Computed values

r²SCAN+U run on BaFe2O4 (barium monoferrite) in P21/c finished: magnetic moment = 0.00 Bohr magnetons per atom
HSE06 run on NNbO3Zr in P21 finished: magnetic moment = 0.00 Bohr magnetons per atom
r²SCAN run on AsCuOY in P4/nmm finished: magnetic moment = 0.00 Bohr magnetons per atom
r²SCAN+rVV10 run on CsAgIn2Te4 in C2/c finished: magnetic moment = 0.00 Bohr magnetons per atom
PBEsol run on YB2C2 in Pbam finished: magnetic moment = 0.00 Bohr magnetons per atom
r²SCAN run on Al4FeRu2Si in P4/mmm finished: magnetic moment = 0.00 Bohr magnetons per atom
r²SCAN run on TiZr in Amm2 finished: magnetic moment = 0.00 Bohr magnetons per atom
PBEsol run on ScZr2N3 in P63mc finished: magnetic moment = 0.00 Bohr magnetons per atom
r²SCAN+rVV10 run on Ga2InRu in P42/mnm finished: magnetic moment = 0.00 Bohr magnetons per atom
r²SCAN+rVV10 run on Bi2HfO4S in P21/c finished: magnetic moment = 0.00 Bohr magnetons per atom
r²SCAN run on PdP2 (palladium diphosphide) in Pa-3 finished: magnetic moment = 0.00 Bohr magnetons per atom
r²SCAN+U run on spinel zinc cobaltite finished: magnetic moment = 0.00 Bohr magnetons per atom
r²SCAN run on O8Pt2SnZn2 in Pm finished: magnetic moment = 0.00 Bohr magnetons per atom
r²SCAN run on monoclinic yttrium niobate finished: magnetic moment = 0.00 Bohr magnetons per atom
r²SCAN run on CuGdO3 in Pbcm finished: magnetic moment = 0.00 Bohr magnetons per atom
HSEsol run on S4SiTl4 in Cc finished: magnetic moment = 0.00 Bohr magnetons per atom